Computed values

Calculations on an O atom (neighbours Ga at 1.75 Å (which has 4 O), Zn at 1.90 Å (4 O), In at 2.16 Å (4 O); 3.3 Å from the defect) at an O vacancy holding one H (charge -1; as H on metal; the missing O was bonded to 2 In and 2 Zn; nearest metals In at 1.7 Å, Zn at 1.8 Å, In at 2.1 Å, Zn at 2.3 Å and Ga at 3.4 Å) in low-density amorphous InGaZnO₄ (5.24 g/cm³) with LAK on r2SCAN geometries (remark: such values missed their lab check; a learned potential made the glass; it may ionize in a larger cell; metals trap two of the electrons, and in HSE06 such forms are almost never as stable as charge +1) yield an electric quadrupole coupling constant C_Q of the O-17 nucleus of 4.29 MHz and a quadrupolar asymmetry parameter η_Q of 0.60.